Calculated properties

Task: estimate the DFT-r2SCAN result for orthorhombic indium(III) molybdate.
Answer: mean atomic volume 18.5 Å3/atom

Task: estimate the r2SCAN+rVV10 result for Y2Sn3Te6 (space group C2/m).
Answer: mean atomic volume 33.7 Å3/atom

Q: What does DFT-HSE06 give for Cu$_{2}$Ga$_{2}$Si$_{3}$P$_{4}$Se$_{4}$ (space group P$\bar{4}$, no. 81)?
A: The mean atomic volume is 20.5 Å3/atom.

Task: estimate the DFT-r2SCAN result for V$_{3}$Be$_{2}$Si (space group Cmcm, no. 63).
Answer: mean atomic volume 11.4 Å3/atom

Q: What does r2SCAN+rVV10 give for Ca$_{3}$Cd$_{2}$O$_{5}$ (space group C2/m, no. 12)?
A: The mean atomic volume is 13.3 Å3/atom.

Q: What does DFT-r2SCAN give for La$_{4}$Ni$_{3}$Ir (space group Pmm2, no. 25)?
A: The mean atomic volume is 23.1 Å3/atom.

Task: estimate the DFT-r2SCAN result for YPa$_{3}$N$_{4}$ (space group P4/nmm, no. 129).
Answer: mean atomic volume 15.0 Å3/atom

Q: What does DFT-r2SCAN give for BeB$_{2}$C$_{2}$ (space group P$\bar{3}$m1, no. 164)?
A: The mean atomic volume is 7.9 Å3/atom.

Task: estimate the r2SCAN+U result for MnFe2VSb(PO4)6 (space group R3).
Answer: mean atomic volume 12.5 Å3/atom

Task: estimate the DFT-r2SCAN result for Mg2InAlO5 (space group Cmcm).
Answer: mean atomic volume 9.8 Å3/atom

Task: estimate the DFT-r2SCAN result for La3GeN (space group Pm-3m).
Answer: mean atomic volume 25.4 Å3/atom

Q: What does r2SCAN+rVV10 give for Na3ScGe2Se6 (space group P-31c)?
A: The mean atomic volume is 24.7 Å3/atom.

Task: estimate the r2SCAN+U result for Fe31O48 (space group R3).
Answer: mean atomic volume 10.2 Å3/atom

Q: What does DFT-r2SCAN give for BaGeSi$_{3}$O$_{9}$ (space group P$\bar{6}$c2, no. 188)?
A: The mean atomic volume is 12.9 Å3/atom.

Q: What does DFT-HSE06 give for Ba$_{3}$In(BO$_{3}$)$_{3}$ (space group R$\bar{3}$, no. 148)?
A: The mean atomic volume is 13.9 Å3/atom.

Q: What does DFT-r2SCAN give for Cu6Zn7Al4Se16 (space group I-43m)?
A: The mean atomic volume is 21.6 Å3/atom.

Q: What does DFT-r2SCAN give for MgNiPt$_{5}$Au$_{3}$ (space group Pmm2, no. 25)?
A: The mean atomic volume is 15.5 Å3/atom.

Q: What does r2SCANh give for Ba$_{23}$HgMo$_{8}$O$_{48}$ (space group P$\bar{1}$, no. 2)?
A: The mean atomic volume is 16.5 Å3/atom.

Q: What does DFT-PBEsol give for NbMo$_{2}$O$_{3}$ (space group P4/mmm, no. 123)?
A: The mean atomic volume is 11.6 Å3/atom.

Task: estimate the DFT-r2SCAN result for ZnBe$_{3}$Te$_{4}$ (space group Pmn2$_{1}$, no. 31).
Answer: mean atomic volume 24.0 Å3/atom

Task: estimate the DFT-r2SCAN result for V$_{2}$S (space group P4/nmm, no. 129).
Answer: mean atomic volume 14.8 Å3/atom

Q: What does r2SCAN+rVV10 give for NaLiAl$_{2}$Te$_{4}$ (space group I$\bar{4}$, no. 82)?
A: The mean atomic volume is 31.8 Å3/atom.

Task: estimate the DFT-HSE06 result for lanthanum tungsten nitride (LaWN$_{3}$) (space group C2/c, no. 15).
Answer: mean atomic volume 16.6 Å3/atom

Q: What does DFT-r2SCAN give for titanium monoarsenide (TiAs) (space group P6$_{3}$/mmc, no. 194)?
A: The mean atomic volume is 17.3 Å3/atom.